Calculated properties

crystal & symmetry & functional & 400–700 nm absorption cross section per volume of a sphere in water in the small-particle limit [μm²/μm³] & 700–1350 nm absorption cross section per volume of a sphere in water in the small-particle limit [μm²/μm³] \\
\hline
LaAgAu2 & Pmmn & DFT-r2SCAN & 26 & 5.7 \\
Li$_{4}$Pt$_{3}$Si & R32, no. 155 & DFT-r2SCAN & 18 & 6.5 \\
GaNiTi & P$\bar{6}$2m, no. 189 & DFT-r2SCAN & 11 & 3.1 \\
Y5SbS4 & Immm & DFT-r2SCAN & 36 & 11 \\